Calculated properties

Q: What does r2SCAN+rVV10 give for triclinic C13H8BrClFNO (P-1, No. 2)?
A: The N NQCC (absolute value) is 3.85 MHz, the highest N NQR frequency is 2.91 MHz, the zz component of the Br electric-field-gradient tensor in its principal axis system is 76.4 ×10²¹ V/m², the Br quadrupolar asymmetry parameter η_Q is 0.16, the Br NQCC (absolute value) is 571 MHz and the highest Br NQR frequency is 287 MHz.